Computed values

Compound & Symmetry & Theory & Remark & Result \\
\hline
CoRuSc$_2$ & No. 123 & RPA@r2SCAN & - & energy of formation -0.43 eV per atom \\
Br$_5$ClCs$_2$Rh & No. 107 & PBEsol+SOC & - & net moment 0.07 μB per atom \\
F$_6$LuRh & No. 148 & PBEsol & without LO-TO splitting & top optical phonon 620 cm⁻¹ \\
Sr2RuGaN & P4/mmm & r2SCAN+SOC & - & calculated band gap 0.00 eV \\